First-principles data

With DFT-r2SCAN, we obtain for Zn4Al3 in No. 2 an Im ε_inter at ħω = 3 eV of 10 and an Im ε_inter at ħω = 5 eV of 1.4.
With DFT-r2SCAN, we obtain for LaPtGe2 in No. 63 a bulk modulus B0 of 106 GPa.
With DFT-r2SCAN, we obtain for MnSnS2 in No. 166 a magnitude of the Mn spin magnetic moment with spin-orbit coupling of 3.62 Bohr magnetons and a net spin magnetic moment including spin–orbit interaction of 3.77 μB per formula unit.
With r2SCAN+rVV10 shifted to the HSE06 gap, we obtain for C9H8Cl2O in No. 14 a zero-frequency electronic refractive index of 1.77, a high-frequency dielectric constant ε∞ of 3.14, a refractive index at 589 nm of 1.83, a birefringence Δn at long wavelengths of 0.307, a refractive-index anisotropy at 589 nm of 0.372 and an Abbe number of 18.
Calculations on PdPtSn in P63/mmc with DFT-r2SCAN yield a density of electronic states at εF of 0.42 per eV per atom.
With r2SCAN+U, we obtain for K3MnRe2O9 in No. 164 a 3p orbital population per K atom (occupied states) of 6.0, a normalized first moment of the occupied K 3p projected density of states about EF of -13.23 eV, a 3d orbital population per Mn atom (occupied states) of 5.1, a normalized first moment of the occupied Mn 3d projected density of states about EF of -3.28 eV, a 5d orbital population per Re atom (occupied states) of 4.0 and a normalized first moment of the occupied Re 5d projected density of states about EF of -6.62 eV.
With DFT-HSE06, we obtain for Zn3P6N12Cl in No. 160 a theoretical bandgap energy of 0.00 eV.
Calculations on Na2NpPuN4 in No. 10 with DFT-r2SCAN yield an elastic stiffness constant C46 of -27.6 GPa.
With DFT-r2SCAN, we obtain for CaLa2Ru in No. 166 a main component Vzz of the EFG tensor at Ca of 1.03 ×10²¹ V/m², an EFG asymmetry parameter η at the Ca site of 0.00, a modulus of the calcium nuclear quadrupole coupling e²Qq/h of 1.02 MHz, a highest zero-field quadrupole resonance frequency of the Ca nuclei of 0.218 MHz, a main component Vzz of the EFG tensor at La of 1.47 ×10²¹ V/m² and an EFG asymmetry parameter η at the La site of 0.00.
With DFT-r2SCAN, we obtain for Ta12MoO33 in C2 an atomic volume of 13.8 Å³/atom.
Calculations on Cs3HoY2S6 in C2/m with DFT-HSE06 (remark: 4f levels left out) yield a theoretical smallest direct gap of 3.38 eV.
Calculations on ScTiCo in No. 189 with DFT-r2SCAN (remark: metallic, and in good metals electrons carry most of the heat) yield a K/G of 4.16, a longitudinal sound velocity vL of 5.50 km s⁻¹, a transverse speed of sound of 2.35 km s⁻¹, an average sound velocity of 2.65 km s⁻¹, a TD of 311 K and a minimum phonon thermal conductivity of 0.88 W/m-K.
Calculations on Mg2CoIn in Cmcm with DFT-r2SCAN yield a partial DOS of Co 3d states at EF per eV and Co atom of 0.76, a partial DOS of In 5s states at EF per eV and In atom of 0.029 and a partial DOS of In 5p states at EF per eV and In atom of 0.44.
Calculations on C18H9BBrF2N3 in No. 2 with r2SCAN+rVV10 shifted to the HSE06 gap yield a refractive index at 589 nm for light polarized at 43° to b of 1.60, a principal refractive index at 589 nm (14° from a) of 2.27 and a n at 589 nm along the indicatrix axis 41° from the crystallographic c axis of 4.01.
Calculations on C5H11Cl2O3V in No. 2 with r2SCAN+rVV10 yield a 2p orbital population per O atom (occupied states) of 4.5, a centre of gravity of the occupied O 2p states with respect to the top of the valence band of -3.09 eV, a 3p orbital population per Cl atom (occupied states) of 5.4 and a centre of gravity of the occupied Cl 3p states with respect to the top of the valence band of -1.82 eV.
With DFT-HSE06, we obtain for C2H6TeSBr4 in P-1 a theoretical smallest direct gap of 2.67 eV, a bandgap calculated with spin–orbit coupling (SOC) of 2.43 eV and a theoretical smallest direct gap including spin–orbit coupling (SOC) of 2.51 eV.
Calculations on NbPd2 in No. 71 with DFT-r2SCAN yield a mean Bader atomic volume of niobium of 13.5 Å³ and a mean Bader atomic volume of palladium of 16.6 Å³.
With r2SCAN+rVV10 shifted to the HSE06 gap, we obtain for CdIn2Cl2F2 in No. 12 a threshold energy for direct absorption of 1 per micrometer of 3.33 eV, a theoretical absorption onset relative to the band gap of 0.30 eV, a threshold energy for direct absorption of 10 per micrometer of 3.47 eV, a linear absorption coefficient (direct transitions, 589 nm) of 0.00 per μm and an ideal solar cell efficiency for a 0.5 μm thick absorber with direct absorption only of 1.9 %.
Calculations on Be4H7Cl in No. 31 with r2SCAN + spin-orbit coupling yield an energy separation of the spin-split valence bands of 0.00 meV and a conduction-band spin splitting Δc of 0.00 meV.
Calculations on the 121Sb Mössbauer spectrum of Ba2LaSbO6 in No. 12 with DFT-r2SCAN yield a Sb Mössbauer isomer shift with respect to InSb of 8.02 mm/s, a Sb Mössbauer quadrupole coupling constant e²qQ of 0.12 mm/s, a main component Vzz of the EFG tensor at Sb of -0.28 ×10²¹ V/m² and an EFG asymmetry parameter η at the Sb site of 0.73.
Calculations on ZnV3O(PO4)3 in P21 with r2SCAN+U yield a minimum P–O interatomic distance of 1.49 Å, a minimum V–O interatomic distance of 1.89 Å and a minimum Zn–O interatomic distance of 1.95 Å.
Calculations on Ni2PtSe4 in No. 2 with DFT-r2SCAN yield a total magnetic moment per atom of 0.00 μ_B/atom.
With DFT-r2SCAN, we obtain for Bi5Nb2O12 in C2/m a me* of 6.60 m0.
With r2SCAN+rVV10, we obtain for LiAu3ZrTe4 in No. 215 a mean atoms-in-molecules (AIM) charge on Li of 0.88 e, a mean atoms-in-molecules (AIM) charge on Au of -0.39 e, a mean atoms-in-molecules (AIM) charge on Zr of 1.72 e and a mean atoms-in-molecules (AIM) charge on Te of -0.36 e.